{"compound": "VMoMnFeAl", "space_group": "R3m", "system": "Ga substituting for Al, 1 in 7", "method": "HSE06", "substitution energy [eV]": 0.47}
{"compound": "A15 Mo3Ge", "space_group": "Pm-3n", "system": "Li substituting for Mo, 1 in 24", "method": "r2SCAN", "substitution energy [eV]": 0.67}
{"compound": "monoclinic BaCF", "space_group": "C2/m", "system": "P substitutional on C, on 1 of 8 sublattice sites", "method": "HSE06", "substitution energy [eV]": 1.09}
{"compound": "hexagonal WTi2C2Si", "space_group": "P6_3/mmc", "system": "Sb substitutional on Si, on 1 of 8 sublattice sites", "method": "r2SCAN", "substitution energy [eV]": 0.62}
{"compound": "hexagonal intermetallic AuCu6Sn5", "space_group": "P-6m2", "system": "Pt substitutional on Cu (site 1 of 3), on 1 of 18 sublattice sites", "method": "optB88-vdW", "remark": "doubtful: it includes the strain energy of another functional's geometry", "substitution energy [eV]": -1.17}
{"compound": "orthorhombic intermetallic Ti3Co5", "space_group": "Cmmm", "system": "Sc substitutional on Ti (10-fold site), on 1 of 12 sublattice sites", "method": "PBEsol", "substitution energy [eV]": 0.63}
{"compound": "tetragonal strontium calcium silicide (SrCaSi4)", "space_group": "I-4m2", "system": "Na substitutional on Ca, on 1 of 5 sublattice sites", "method": "PBEsol", "substitution energy [eV]": 1.77}
{"compound": "NbPt2", "space_group": "Immm", "system": "Ag substituting for Nb, 1 in 9", "method": "optB88-vdW", "remark": "doubtful: it includes the strain energy of another functional's geometry", "substitution energy [eV]": 2.80}